1. RhRuNbSc (space group No. 216): DFT (r2SCAN) volume-normalized absorption cross section of a small nanosphere in water (400–700 nm) 11 μm²/μm³, volume-normalized absorption cross section of a small nanosphere in water (700–1350 nm) 5.1 μm²/μm³
2. ZnMg₂Ca₈ (space group No. 12): DFT (r2SCAN) volume-normalized absorption cross section of a small nanosphere in water (400–700 nm) 57 μm²/μm³, volume-normalized absorption cross section of a small nanosphere in water (700–1350 nm) 5.6 μm²/μm³
3. CoFeTi₂ (space group No. 123): DFT (r2SCAN) volume-normalized absorption cross section of a small nanosphere in water (400–700 nm) 9.2 μm²/μm³, volume-normalized absorption cross section of a small nanosphere in water (700–1350 nm) 4.7 μm²/μm³
4. Zn₅Mg₆ (space group No. 12): DFT (r2SCAN) volume-normalized absorption cross section of a small nanosphere in water (400–700 nm) 8.1 μm²/μm³, volume-normalized absorption cross section of a small nanosphere in water (700–1350 nm) 1.8 μm²/μm³
5. AgScSb₂ (space group No. 129): DFT (r2SCAN) volume-normalized absorption cross section of a small nanosphere in water (400–700 nm) 14 μm²/μm³, volume-normalized absorption cross section of a small nanosphere in water (700–1350 nm) 5.3 μm²/μm³
6. Pt₂Y₃ (space group No. 164): DFT (r2SCAN) volume-normalized absorption cross section of a small nanosphere in water (400–700 nm) 26 μm²/μm³, volume-normalized absorption cross section of a small nanosphere in water (700–1350 nm) 6.8 μm²/μm³
7. YHfN2 (space group R-3m): DFT (r2SCAN) volume-normalized absorption cross section of a small nanosphere in water (400–700 nm) 46 μm²/μm³, volume-normalized absorption cross section of a small nanosphere in water (700–1350 nm) 2.9 μm²/μm³
8. Mg3CuIn (space group C2/m): DFT (r2SCAN) volume-normalized absorption cross section of a small nanosphere in water (400–700 nm) 8.4 μm²/μm³, volume-normalized absorption cross section of a small nanosphere in water (700–1350 nm) 4.3 μm²/μm³